Computed values

HfTa2Ge2 in P4/mbm, (101) surface, 12.5 Å film by optB88-vdW → electron work function 4.20 eV
(110)-oriented CoNi3Si4 surface in No. 26, 8.5 Å film by BLYP → electron work function 4.13 eV
Sc5CoAg4 in P4/mmm, (110) surface, 6.9 Å film by r2SCAN+rVV10 → electron work function 3.63 eV
Sr8Ca in I4/mmm, (101) surface, 10.6 Å film by r2SCAN+rVV10 → electron work function 2.52 eV
LiTaCoAl in F-43m, (110) surface, 16.6 Å film by DFT (LDA) → electron work function 3.62 eV
CoIr4, thin film exposing the (0001) face, about 11 Å thick ({111} on the underlying cubic axes), with Pt for the outermost Ir by MS1 → electron work function 5.73 eV
(110)-oriented AlMo2Ti3 surface in No. 123, 9.1 Å film by DFT (LDA) → electron work function 4.77 eV
(010)-oriented LiSe4TiV surface in No. 8, 6.9 Å film by DFT (LDA) → electron work function 5.19 eV
(010)-oriented AgGaSr2 surface in No. 38, 9.1 Å film by r2SCAN+SOC → electron work function 2.80 eV
(100)-oriented Mo3NbW2 surface in No. 65, 9.0 Å film by r2SCAN+SOC → electron work function 4.65 eV
Ba2Ca3Ag2 in C2/m, (110) surface, 8.4 Å film by r2SCAN+SOC → electron work function 2.52 eV
(010)-oriented Hf2Mo3Si4 surface in No. 14, 10.0 Å film by HSEsol → electron work function 3.77 eV
(010)-oriented AsGeY2 surface in No. 63, 11.1 Å film by DFT-PBEsol → electron work function 3.98 eV
ordered GeSe0.5Te0.5, lithium dopant on a germanium site (3-fold site) in a sheet, 5.56% Li by hybrid DFT (HSE06) (remark: doubtful: the k-mesh, or the interpolation on it, may be too coarse) → electron work function 4.51 eV
Mg3WRh4 in I4/mmm, (100) surface, 8.7 Å film by WC → electron work function 4.09 eV
(101)-oriented FeMg4Rh5 surface in No. 123, 6.0 Å film by DFT-PBEsol → electron work function 3.89 eV